Mn2Rh2S5 (space group P-4m2, #115) by r2SCAN+rVV10 → maximum magnetic moment on an individual atom 4.09 μ_B, Js 0.00 T
Ba6Si (space group P-3m1, #164) by DFT-r2SCAN → maximum magnetic moment on an individual atom 0.06 μ_B, Js 0.00 T, energy advantage of parallel spin alignment over the best alternative arrangement -12 meV per magnetic atom